ZnAl4Sb4S in R3m, on the lattice of ZnAl4As4S by r²SCAN => directionally averaged hole effective mass (harmonic mean) 0.280 m_e